Computed values

* Y4NbV3Si4 [I-42m], on the lattice of Sc4NbV3Si4: DFT (r2SCAN) (remark: doubtful: two programs disagree under PBEsol) net magnetization 0.2 μB per atom